Calculated properties

With DFT (r2SCAN), we obtain for cubic K3CoF6 in Fm-3m (gap: own, wavelength: 589, thickness: 500) a calculated energy of the absorption threshold above the fundamental gap of 2.84 eV, a calculated Kane energy parameter of the lowest vertical band-to-band transition of 0.00 eV, a spread of the absorption onset energy E_onset between polarisations of 0.00 eV, an optical absorption coefficient α at 589 nm of 0.00 per μm, a theoretical maximum solar cell efficiency for a film 500 nm thick of 0.4 % and an index of refraction at 589 nm of 1.55.